Calculated properties

Ge-I, point defect Nb_Ge, neutral, 1 unpaired electron, Nb relaxed off the site, like an interstitial beside a vacancy; r2SCAN (remark: rough, as its electronic state depends on the k-points); distance from Nb to Ge (the 5th nearest Ge among the neighbors of Nb and of its starting site): 2.69 Å; stretching force constant between Nb and Ge (the 5th nearest Ge among the neighbors of Nb and of its starting site): 4.4 eV/Å²; distance from Nb to Ge (the 6th nearest Ge among the neighbors of Nb and of its starting site): 2.72 Å; stretching force constant between Nb and Ge (the 6th nearest Ge among the neighbors of Nb and of its starting site): 2.9 eV/Å²; distance from Nb to Ge (the 7th nearest Ge among the neighbors of Nb and of its starting site): 2.95 Å; stretching force constant between Nb and Ge (the 7th nearest Ge among the neighbors of Nb and of its starting site): 1.8 eV/Å²